Simulation summary

We ran rigid-ion Morse (force field) on the (001) surface of CaGeO3 (C2/c) (5.4 Å film) and found that its γ_surf is 1.23 J m-2.
When the (1 0 0) surface plane of CaMgIn (P4/nmm) (film 17.8 angstroms in thickness) is calculated with r2SCAN+SOC, the γ_surf is 0.80 J m-2.
When the (1 0 0) surface plane of Nb₃MoCN₂ (Immm) (film 8.7 angstroms in thickness) is calculated with HISS (remark: doubtful: it includes the strain energy of another functional's geometry), the γ_surf is 1.92 J m-2.
When the (001) surface of KHSeO3 (P-1) (11.7 Å film) is calculated with MACE-MPA-0 (machine-learned potential), the γ_surf is 0.09 J m-2.
When the (0 0 1) surface plane of PbTe₂ (Pa3̄) (film 11.4 angstroms in thickness) is calculated with PBEsol, the γ_surf is 0.20 J m-2.
When the (1 0 0) surface plane of Ag₂In₃ (P4/mbm) (film 7.5 angstroms in thickness) is calculated with mBEEF (remark: doubtful: it includes the strain energy of another functional's geometry), the γ_surf is 0.37 J m-2.
We ran PBEsol on the (1 0 1) surface plane of Tl₂PtCl₄Br₂ (I4/mmm) (film 11.4 angstroms in thickness) and found that its γ_surf is 0.06 J m-2.
When the (11-20) surface of Ba2IrNiZn6 (R-3m) (13.2 Å film) is calculated with MACE-MPA-0 (machine-learned potential), the γ_surf is 0.84 J m-2.
We ran HISS+SOC on the (112̄0) surface plane of tungsten dinitride (P6₄22) (film 12.6 angstroms in thickness) (remark: doubtful: it includes the strain energy of another functional's geometry) and found that its γ_surf is 3.02 J m-2.
When the (1 0 0) surface plane of BaMg₂AgSi (I4mm) (film 9.1 angstroms in thickness) is calculated with vdW-DF2 (remark: doubtful: it includes the strain energy of another functional's geometry), the γ_surf is 0.70 J m-2.
When the (001) surface of PtS2 (Fd-3m) (7.5 Å film) is calculated with TPSS (remark: doubtful: it includes the strain energy of another functional's geometry), the γ_surf is 0.79 J m-2.
When the (0001) surface of ZrCu3 (P63/mmc) (8.4 Å film) is calculated with HISS (remark: doubtful: it includes the strain energy of another functional's geometry), the γ_surf is 1.78 J m-2.
We ran r2SCAN on the (110) surface of Ca2YZn3 (P4/mmm) (5.0 Å film) and found that its γ_surf is 0.84 J m-2.
We ran PET-MAD-S 1.6 (machine-learned potential) on the (0001) surface of V4Mo (R-3m) (17.4 Å film) and found that its γ_surf is 3.28 J m-2.
We ran PBEsol on the (1 0 0) surface plane of Ta₄Ru (I4/m) (film 10.8 angstroms in thickness) and found that its γ_surf is 3.01 J m-2.
When the (112̄0) surface plane of Ta₂NbSiC₄ (P3m1) (film 8.2 angstroms in thickness) is calculated with HSE06 (remark: doubtful: it includes the strain energy of another functional's geometry), the γ_surf is 1.97 J m-2.
When the (0001) surface plane of Nb₃N₂ (R3̄c) (film 10.3 angstroms in thickness) is calculated with HSE06 (remark: doubtful: it includes the strain energy of another functional's geometry), the γ_surf is 2.68 J m-2.
We ran PBEsol on the (100) surface of stannite Cu2HgGeS4 (I-42m) (5.5 Å film) and found that its γ_surf is 0.65 J m-2.
When the (010) surface of Rb2TlBr3 (Immm) (10.1 Å film) is calculated with HSE06, the γ_surf is 0.09 J m-2.
When the (1 0 0) surface plane of CrNi₄ (I4/m) (film 8.3 angstroms in thickness) is calculated with SevenNet-0 (machine-learned potential), the γ_surf is 2.52 J m-2.
We ran r2SCAN on the (101̄0) surface plane of Y₃IrAu₂In₃ (P6̄2m) (film 13.2 angstroms in thickness) and found that its γ_surf is 1.32 J m-2.
We ran HISS on the (0 1 0) surface plane of arsenopyrite-type FeAsSe (film 8.7 angstroms in thickness) (remark: doubtful: it includes the strain energy of another functional's geometry) and found that its γ_surf is 1.11 J m-2.
We ran HSE06 on the (110) surface of HfNb2CN2 (I4mm) (4.4 Å film) (remark: doubtful: it includes the strain energy of another functional's geometry) and found that its γ_surf is 1.51 J m-2.
When the (1 0 0) surface plane of YPt₂Cu₂ (I4/mmm) (film 5.6 angstroms in thickness) is calculated with PBEsol, the γ_surf is 1.69 J m-2.
When the (1 1 0) surface plane of Ta₅Ru (P4/mmm) (film 6.8 angstroms in thickness) is calculated with PBEsol, the γ_surf is 2.86 J m-2.
We ran TPSS on the (0 1 0) surface plane of OsBiSe (P2₁/c) (film 12.8 angstroms in thickness) (remark: doubtful: it includes the strain energy of another functional's geometry) and found that its γ_surf is 0.94 J m-2.
When the (101̄0) surface plane of KFeMo₂O₈ (P3̄m1) (film 14.8 angstroms in thickness) is calculated with PBEsol, the γ_surf is 1.60 J m-2.
We ran PBEsol on the (0 1 0) surface plane of Sc₂SbBi (Pbcm) (film 10.8 angstroms in thickness) and found that its γ_surf is 0.93 J m-2.
When the (0 0 1) surface plane of CrB-type nickel monoboride (film 10.4 angstroms in thickness) is calculated with r2SCAN, the γ_surf is 2.68 J m-2.
We ran optB88-vdW on the (112̄0) surface plane of Mg₄PtPdGe₂ (P6̄m2) (film 4.4 angstroms in thickness) (remark: doubtful: it includes the strain energy of another functional's geometry) and found that its γ_surf is 0.86 J m-2.
We ran HSE06 on the (1 0 0) surface plane of LaRhPdGa₂ (P4/nmm) (film 4.3 angstroms in thickness) (remark: doubtful: it includes the strain energy of another functional's geometry) and found that its γ_surf is 1.12 J m-2.
In the lab, W (Im-3m) shows a mean surface energy of 2.8 J/m² (solid-vapor surface). We ran HSE06 on the (3 1 1) surface plane of A15 wolfram (film 3.6 angstroms in thickness) (remark: doubtful: it includes the strain energy of another functional's geometry) and found that its γ_surf is 3.75 J m-2.